DFT results

Task: estimate the DFT-r2SCAN result for hexagonal yttrium disilicide.
Answer: net spin moment 0.00 Bohr magnetons per atom

Q: What does DFT-r2SCAN give for wurtzite beryllium monoxide?
A: The rigidity modulus is 167 GPa and the Young's modulus is 402 GPa.
Measurements on it find a shear modulus of 161.8 GPa (polycrystal, 298 K) and a Young's modulus of 310 GPa (ceramic, 98% BeO).

Task: estimate the DFT-PBEsol result for TiPdPb (Pnma).
Answer: volume 20.1 Å³ per atom

Task: estimate the Boltzmann equation in r2SCAN+U, with Be's mass set to 27 result for CuBeO₂ (P4₂/mmc) (temperature: 300, mass of: Be, mass: 27.0).
Answer: r2SCAN+U BTE mode-averaged phonon linewidth normalized by frequency at 300 K with mass substitution on one element 0.57 %, interband tunnelling share of the lattice thermal conductivity at 300 K (Boltzmann equation, r²SCAN+U, modified mass for one element) 0.59 %, relative contribution of four-phonon processes to the scattering of heat-carrying modes at 300 K, from the r²SCAN+U Boltzmann transport equation with the atomic mass of one element modified 3.9 % and phonon MFP at 50% κL accumulation at 300 K from the r2SCAN+U BTE with the atomic mass of one element modified 76.6 nm

Q: What does r2SCAN+rVV10 give for the (101̄4) surface of Cu₂VTe₂ (R3̄m)?
A: The surface energy per unit area is 0.85 J/m².

Q: What does DFT-r2SCAN give for BaSnGe (P2₁2₁2₁)?
A: The E_form is -0.62 eV/atom.

Task: estimate the DFT-r2SCAN result for HoRh₃O₆ (C2/m).
Answer: E_form -1.63 eV/atom

Q: What does Boltzmann equation in PET-MAD, on a structure that the potential relaxed and DFT didn't give for YCu₃O₃ (Im3̄) (temperature: 300)?
A: The direction-averaged lattice thermal conductivity at 300 K from the phonon BTE with a machine-learning interatomic potential is 2.34 W/m-K, the κL along the highest-κL direction (BTE, MLIP, 300 K) is 2.34 W/m-K, the phonon thermal conductivity κph in the direction where it is lowest, from the Boltzmann equation with an ML potential at 300 K is 2.34 W/m-K, the lattice thermal conductivity anisotropy ratio κ_max/κ_min at 300 K (BTE, machine-learned potential) is 1.00, the κL,avg (300 K, isotopically pure, BTE, MLIP) is 2.35 W/m-K and the average fractional linewidth Γ/ω at T = 300 K from the phonon BTE with an ML potential is 2.55 %.

Q: What does Boltzmann equation in PET-MAD, on a structure that the potential relaxed and DFT didn't give for KGaV₂O₇ (P2₁/c) (temperature: 300)?
A: The ratio of coherences' conductivity κC to total lattice thermal conductivity at 300 K (Boltzmann equation, machine-learned force field) is 64.03 %, the 4-phonon scattering normalised by total scattering for heat-transporting modes at 300 K (phonon Boltzmann equation, MLFF) is 19.3 %, the phonon mean-free-path at a normalised accumulated thermal conductivity of 0.5 at 300 K (Peierls–Boltzmann equation, ML interatomic potential) is 1.0 nm, the MLIP lattice thermal conductivity in the a direction at 300 K from the phonon BTE is 0.96 W/m-K, the lattice contribution to the thermal conductivity along b at 300 K (Boltzmann transport, ML interatomic potential) is 0.95 W/m-K and the lattice thermal conductivity along [001] at 300 K obtained by solving the BTE with MLIP force constants is 1.42 W/m-K.

Q: What does DFT-r2SCAN give for the (010) surface of Cu₃AlGeS₅ (Cc)?
A: The IP is 5.23 eV.

Task: estimate the G0W0@r2SCAN result for CaLaSe₂ (P4/mmm) (start: r²SCAN).
Answer: G_0W_0(r²SCAN) QP spectral weight Z at the Fermi energy 0.66, band narrowing at EF from r2SCAN to G0W0 -55 % and r2SCAN+G0W0 occupied QP bandwidth 1.72 eV

Q: What does DFT-r2SCAN give for the (001) surface of NaCoPtO₄ (Imma) (treated as non-magnetic) (remark: may be polar)?
A: The surface energy per unit area is 1.41 J/m².